Q: What does HSE06 give for InAl2GaP2Sb2 (space group P1) (remark: doubtful: it includes the strain energy of another functional's geometry)?
A: The excess enthalpy over a mechanical mixture of C2 InGa3P2Sb2 and C2 InAl3P2Sb2 is 1.830 meV per atom.